DFT results

compound, symmetry, system, theory, remark, isotropic hyperfine interaction with the ²⁹Si nucleus [MHz], ²⁹Si anisotropic HFCC A_aniso (A∥ = A_iso + 2A_aniso) [MHz]
4H-silicon carbide, -, "defect pair of vanadium substituting for Si and a C interstitial, 4H polytype, charge +2, spin 1/2, on the quasi-cubic site of Si, about Cs symmetry, nucleus: Si with 4 C at 1.87 to 1.90 Å, 4.09 Å from the atom with the most spin, mean of 2 alike", DD-PBE0 on HSE06 geometries, the isotropic part lacks core polarization, -12.2, -2.38
β-Si3N4, P63/m, "Hf on Si's site next to a vacancy of N, charge -2, spin 1/2, on the N site with 3 Si at a mean 1.74 Å, about Cs symmetry, nucleus: Si with 3 N at 1.80 to 1.82 Å, 2.62 Å from the atom with the most spin, mean of 2 alike", HSE06, the isotropic part lacks core polarization, 57.9, -4.62
diamond cubic silicon, -, "Au-Sb pair (Au_Si–Sb_Si), charge 0, spin 1, about C3v symmetry, nucleus: Si with 4 Si at 2.36 Å, 7.69 Å from the atom with the most spin, mean of 6 alike", PBEsol on HSE06 geometries, the ground state is unsure; the isotropic part lacks core polarization, -3.98, -1.09
alpha-quartz SiO2, P3221, "C on Si's site next to Zr on Si's site, charge -1, spin 1/2, about C1 symmetry, nucleus: Si with 4 O at 1.60 to 1.62 Å, 2.54 Å from the atom with the most spin", HSE06, "a lower, rearranged state exists; the isotropic part lacks core polarization", -22.5, -2.10
Si2N2O, Cmc21, "B on Si's site next to P on Si's site, charge -1, spin 1/2, about C1 symmetry, nucleus: Si with 1 O at 1.63 Å and 3 N at 1.71 to 1.73 Å, 4.65 Å from the atom with the most spin", r2SCAN on HSE06 geometries, this charge is never the stable one; the isotropic part lacks core polarization, -15.1, -1.46
zircon-type ZrSiO4, -, "Y-vacancy pair (Y_Zr–v_O), charge 0, spin 1/2, about Cs symmetry, nucleus: Si with 3 O at 1.61 to 1.62 Å, with the most spin", DD-PBE0 on HSE06 geometries, this charge is never the stable one; the isotropic part lacks core polarization, -537, -43.2
hafnium orthosilicate, "I4_1/amd, No. 141", "La-La pair (La_Hf–La_Hf), charge 0, spin 1, about C1 symmetry, nucleus: Si with 4 O at 1.59 to 1.65 Å, 1.65 Å from the atom with the most spin", r2SCAN on HSE06 geometries, the defect's images may have set the spin's place; the isotropic part lacks core polarization, 12.2, -0.35